Calculated properties

Within HSE06, FeIr2Ni8 [C2/m] (remark: doubtful: it includes the strain energy of another functional's geometry) is found to have a formation energy of -0.08 eV/atom.